Simulation summary

According to DFT (LDA), Ge2STe2Se (Cm) (remark: doubtful: it includes the strain energy of another functional's geometry) has a ΔH$_{mix}$ relative to Ge$_{2}$SSe$_{3}$ (Cm) and Ge$_{2}$STe$_{3}$ (Cm) of 7.516 meV atom⁻¹.